Calculated properties

r²SCAN run on LaAl₂Ge₂ (P-3m1, no. 164), neutral V_La defect, μ_La at the La-rich limit finished: ΔEf without atomic relaxation = 2.93 eV
r²SCAN run on RuP3O9 (P-1), neutral P vacancy, site 2i at 0.24 0.31 0.23, P-rich finished: ΔEf without atomic relaxation = 12.33 eV
r²SCAN run on painite (CaAl₉ZrO₁₅(BO₃)), neutral V_Al defect, 6h site at (0.01, 0.34, 0.25), Al-rich conditions finished: ΔEf without atomic relaxation = 14.03 eV, change in net magnetic moment = 1 μB
r²SCAN run on ScRuP (P-62m, no. 189), neutral V_P defect, Wyckoff position 1a at (0, 0, 0), P-rich limit finished: ΔEf without atomic relaxation = 3.98 eV, change in net magnetic moment = 0.0 μB
r²SCAN run on Ni₄Ge₃Si (P2₁/m, no. 11), neutral V_Ni defect, in the nickel-rich limit, 2e position at fractional coordinates 0.99, 0.25, 0.6 finished: ΔEf without atomic relaxation = 1.57 eV, change in net magnetic moment = 0.0 μB
r²SCAN run on hexagonal TiB₂, neutral V_Ti defect, μ_Ti at the Ti-rich limit finished: ΔEf without atomic relaxation = 5.50 eV, change in net magnetic moment = 0.0 μB
r²SCAN run on PbTi3O7 (P21/m), neutral O vacancy, site 2e at 0.83 0.25 0.94, O-rich finished: ΔEf without atomic relaxation = 5.05 eV, change in net magnetic moment = 0.0 μB
r2SCAN+rVV10 run on C₂H₁₀Ce₂F₁₀N₂ (C2/c, no. 15), neutral V_F defect, at (0.18, 0.18, 1.0), Wyckoff 8f, μ_F at the F-rich limit finished: ΔEf without atomic relaxation = 3.34 eV
r²SCAN run on D022 NbPd₃ (I4/mmm, no. 139), neutral V_Nb defect, μ_Nb at the Nb-rich limit finished: ΔEf without atomic relaxation = 2.64 eV, change in net magnetic moment = 0.0 μB
r2SCAN+rVV10 run on SnF₄ (I4/mmm, no. 139), neutral V_F defect, in the fluorine-rich limit, 4e position at fractional coordinates 0, 0, 0.25 finished: ΔEf without atomic relaxation = 4.27 eV, change in net magnetic moment = 1 μB
r2SCAN+rVV10 run on Cs₂SnSe₂S (C2/m, no. 12), neutral V_Se defect, Wyckoff position 4i (0.39, 0, 0.59), Se-rich limit finished: ΔEf without atomic relaxation = 1.65 eV, change in net magnetic moment = 0.0 μB
r²SCAN run on CuAu-ordered CuInS₂ (P-4m2, no. 115), neutral V_S defect, μ_S at the S-rich limit finished: ΔEf without atomic relaxation = 3.40 eV, change in net magnetic moment = 0.0 μB
r²SCAN run on CoNiSi (Pnma, no. 62), neutral V_Si defect, μ_Si at the Si-rich limit finished: ΔEf without atomic relaxation = 2.77 eV, change in net magnetic moment = 0.6 μB
r2SCAN+rVV10 run on anti-Ruddlesden–Popper Ca₄Bi₂O, neutral V_O defect, μ_O at the O-rich limit finished: ΔEf without atomic relaxation = 6.91 eV, change in net magnetic moment = 0.0 μB
r²SCAN run on WMn₂B₄ (Immm, no. 71), neutral V_W defect, μ_W at the W-rich limit finished: ΔEf without atomic relaxation = 0.66 eV, change in net magnetic moment = 2.4 μB
r²SCAN run on tetragonal Cu₃AsS₄, neutral V_As defect, μ_As at the As-rich limit finished: ΔEf without atomic relaxation = 2.88 eV, change in net magnetic moment = 0.0 μB
r²SCAN run on Ta₁₄AuS₂ (R-3, no. 148), neutral V_Au defect, μ_Au at the Au-rich limit (remark: ends as Ta on Au's site beside a vacancy of Ta) finished: ΔEf without atomic relaxation = 4.63 eV, change in net magnetic moment = 0.0 μB
r²SCAN run on Ca₅Ge₄ (C2/m, no. 12), neutral V_Ca defect, Wyckoff position 2a at (0, 0, 0), Ca-rich limit finished: ΔEf without atomic relaxation = 1.35 eV
r²SCAN run on RuGa₃ (P4₂/mnm, no. 136), neutral V_Ga defect, Wyckoff 4c, x = 0, y = 0.5, z = 0, gallium-rich finished: ΔEf without atomic relaxation = 2.94 eV, change in net magnetic moment = 1 μB
r²SCAN run on SnTa2O6 (C2/c), neutral O vacancy, site 8f at 0.07 0.08 0.59, O-rich finished: ΔEf without atomic relaxation = 5.96 eV, change in net magnetic moment = 0.0 μB
r²SCAN run on wurtzite-derived Zn₂PN₃, neutral V_N defect, 8b site (0.14, 0.2, 0.4), under N-rich conditions finished: ΔEf without atomic relaxation = 4.06 eV, change in net magnetic moment = 1 μB
r²SCAN run on Y₂Ge₅ (Pmmn, no. 59), neutral V_Y defect, 2b site (0.25, 0.75, 0.69), under Y-rich conditions finished: ΔEf without atomic relaxation = 4.51 eV
r²SCAN run on CaGeO₃ perovskite (Pnma, no. 62), neutral V_Ca defect, μ_Ca at the Ca-rich limit finished: ΔEf without atomic relaxation = 10.98 eV, change in net magnetic moment = 1.9 μB
r²SCAN run on Ag₂Cu₂O₃ (I4₁/amd, no. 141), neutral V_O defect, in the oxygen-rich limit, 8e position at fractional coordinates 0, 0.25, 0.14 finished: ΔEf without atomic relaxation = 3.04 eV, change in net magnetic moment = 0.0 μB